- Mg2HfO4 (space group R-3m), (0001) surface plane: band alignment in G0W0 (on r²SCAN's bands) (remark: from the mean of two faces 1.9 eV apart) ionisation energy by G0W0 at the most stable face 7.95 eV, electron affinity by G0W0 at the most stable face 1.46 eV
- Bi3InO6 (space group R-3), (21-34) surface plane: band alignment in G0W0 (on r²SCAN's bands) (remark: a learned potential puts a cut that couldn't be used 0.16 J/m² lower) ionisation energy by G0W0 at the most stable face 5.94 eV, electron affinity by G0W0 2.36 eV
- Na2Ba3O4 (space group R-3m), (0001) surface: band alignment in G0W0 (on r²SCAN's bands) (remark: about 0.6 eV more on a face of like energy) ionisation energy by G0W0 at the most stable face 3.92 eV, electron affinity by G0W0 -0.52 eV
- Sr3O2(OH)2 (space group R-3m), (0001) surface plane: band alignment in G0W0 (on r²SCAN's bands) ionisation energy by G0W0 at the most stable face 5.86 eV, electron affinity by G0W0 -0.29 eV
- HgSCl (space group P-3m1), (0001) surface: band alignment in G0W0 (on r²SCAN's bands) (remark: about 1.8 eV less on a face of like energy; the crystal distorts in a learned potential) ionisation energy by G0W0 at the most stable face 8.72 eV, electron affinity by G0W0 6.90 eV
- Cs3TeF (space group Pm-3m), (110) surface plane: band alignment in G0W0 (on r²SCAN's bands) ionisation energy by G0W0 at the most stable face 3.44 eV, electron affinity by G0W0 -0.74 eV
- Na2SO4-V, (111) surface plane: band alignment in G0W0 (on r²SCAN's bands) (remark: about 2.1 eV more on a face of like energy) ionisation energy by G0W0 at the most stable face 7.72 eV, electron affinity by G0W0 -1.62 eV
- InGaSeS2 (space group P-3m1), (0001) surface plane: band alignment in G0W0 (on r²SCAN's bands) (remark: about 1.8 eV more on a face of like energy) ionisation energy by G0W0 at the most stable face 6.31 eV, electron affinity by G0W0 4.07 eV
- Ra2Ba2O(O2)3 (space group C2/m), (101) surface: band alignment in G0W0 (on r²SCAN's bands) (remark: the crystal distorts in a learned potential) ionisation energy by G0W0 at the most stable face 5.67 eV, electron affinity by G0W0 0.86 eV
- KGaTi2O6 (space group Cmcm), (010) surface: band alignment in G0W0 (on r²SCAN's bands) ionisation energy by G0W0 at the most stable face 5.65 eV, electron affinity by G0W0 at the most stable face 0.14 eV